Crystal & Space group & Case & Functional & Substitution energy E$_{sub}$ [eV] \\
\hline
Ge2Si & C2221 & Bi substituting for Ge (site 2 of 3), 1 in 32 & GGA-PBEsol & 1.14 \\